Calculated properties

Compound	System	Theory	μ [D]
gaseous Cu(OH)(iPr-amd)	name: (N,N'-diisopropylacetamidinato)(hydroxo)copper	ωB97M-V without VV10//ωB97X-D3(BJ)	4.06